First-principles data

Compound; Symmetry; System; Theory; Result; observed
Zn5Ir2Ba; Immm; -; r²SCAN; "L* 81; a* value -4; b* (CIELAB color) 4; CIELAB chroma C* 5"; -
CdCa2P2; Cmc21; -; r²SCAN shifted to the HSE06 gap; "refractive index at 589 nm for light polarized along a 3.29; n (E ∥ b, λ = 589 nm) 3.46; c-axis refractive index at 589 nm 3.31"; -
triclinic calcium hydrogen phosphate; P1; -; r²SCAN; r2SCAN Eg w/o SOC 6.22 eV; -
titanium dioxide; Pnma; -; r²SCAN shifted to the HSE06 gap; "refractive index extrapolated to infinite wavelength 2.36; high-frequency relative permittivity 5.56; n at 589 nm 2.46; Δn(λ → ∞) 0.228; birefringence at 589 nm 0.249; νd 18"; "TiO2 (phase not stated): refractive index = 2.71; TiO2 (rutile, P42/mnm): electronic permittivity = 7, size of the birefringence = 0.285"
Zn15Ir2Y2; R-3m; iridium-193 Mössbauer spectra; r²SCAN; Ir Mössbauer shift δ (w.r.t. Ir metal) -0.70 mm/s; -
Mn12Ge5; R32; -; r²SCAN; "magnetization 0.65 T; spin polarization P at the Fermi energy -19 %"; -
Ba3Ti2MoO9; C2/m; -; r²SCAN+U; bulk modulus B 176 GPa; -
CuLaBaSe3; Pnma; -; r²SCAN+rVV10 shifted to the HSE06 gap; "refractive index at 589 nm for light polarized along a 2.80; n (E ∥ b, λ = 589 nm) 2.80; c-axis refractive index at 589 nm 2.72"; -
Au6Cu2Pd; C2/m; -; r²SCAN; bulk modulus B 159 GPa; -
Ag4CaF7; P-1; -; r²SCAN; "Bader volume averaged over Ag sites 18.5 Å^3; Bader volume averaged over Ca sites 11.0 Å^3; Bader volume averaged over F sites 14.3 Å^3"; -
ZnCuBaGe2; I-4m2; -; r²SCAN; "unscreened free-electron (Drude) plasma energy 4.53 eV; minimum unscreened plasma energy over polarizations 4.10 eV; lowest-energy plasmon 12.47 eV; absorptance averaged over the solar spectrum in the opaque limit 49 %; light transmittance τv of a 10 nm layer 27 %; width of the photon-energy range with hyperbolic dispersion 0.00 eV"; -
DyB2C2; P4/mbm; -; r²SCAN; "optical dielectric constant (real part, 633 nm) 0.05; ε2 at 633 nm 6.4"; -
In2TlK3Cl6; C2/m; -; r²SCAN+SOC; "valence-band spin splitting 0.00 meV; VB spin-splitting coefficient α 0.00 eV Å; conduction band spin-splitting energy 0.00 meV; linear spin-splitting coefficient of the conduction band 0.00 eV Å"; -
C12H16O7; P-1; -; r²SCAN+rVV10 shifted to the HSE06 gap; "589 nm refractive index along an indicatrix axis inclined at 52° to b 1.56; index of refraction at 589 nm for light polarized 41° from the c-axis 1.59; index of refraction at 589 nm for light polarized 49° from the c-axis 1.62"; -
SrMnC; P4/nmm; -; r²SCAN+rVV10; "Mn NQCC (absolute value) 43.6 MHz; position of the highest-frequency peak in the manganese NQR spectrum 13.1 MHz; main component Vzz of the EFG tensor at C 0.69 ×10²¹ V/m²; η of the EFG at C 0.00"; -
NpScNdO6; P-31c; -; r²SCAN; effective mass of electrons 20.00 m_e; -